Calculated properties

Formula	Space group	Case	Functional	Result
Zr4W3	P6/mmm	-	DFT (PBE)	G-modulus 47 GPa; elastic modulus (E) 128 GPa
hexagonal RbNa2Zn3As3	P63/mcm	-	HSE06 hybrid DFT	computed band-gap energy 1.0 eV
orthorhombic Li4ZrO4 (lithium orthozirconate)	Cmcm	ion: Li, by: vacancy	the learned potential PET-MAD (on structures that it relaxed and DFT didn't)	E_m for Li vacancy migration (ML potential) 0.74 eV; ML-potential V_Li diffusion barrier E_mig for transport in all three directions 0.83 eV
orthorhombic Sr2YS3	Immm	-	r²SCAN+rVV10	mean atomic volume 25 Å^3/atom
Ce3BiO4Cl4	Pmm2	-	r²SCAN+U	mean atomic volume 19 Å^3/atom
Cs7Co7O16	P-4	-	r²SCAN+U	calculated density 4.53 g cm⁻³; energy relative to competing phases 98 meV per atom
rhombohedral CoPdCl6	R-3	-	r²SCAN+U	highest magnetic moment on any atom 2.64 μB; μ_0M 0.00 T; magnetic energy difference ΔE = E_other − E_FM (lowest-energy other order) -1 meV per magnetic atom
tetragonal Hf3P	I-4	-	r2SCAN meta-GGA	net magnetization 0.0 μB/atom